Calculated properties

Formula; Symmetry; Theory; Result
NaCuO2; No. 12; r2SCAN+U with the gap of HSE06, with independent particles; "thin-film extinction coefficient (k) at λ = 365 nm 0.18; film n at 365 nm 2.72"
Sr3BiO; No. 221; r2SCAN+rVV10; bulk modulus B0 44 GPa
PtIrO4; No. 65; r2SCAN meta-GGA; "density ρ 11.56 g cm⁻³; energy relative to the most stable decomposition products 29 meV per atom; atomization energy per atom 4.79 eV/atom; DOS at EF 0.32 per eV per atom"
Y2TeS; No. 160; r2SCAN+rVV10; magnetic moment per atom 0.00 μB/atom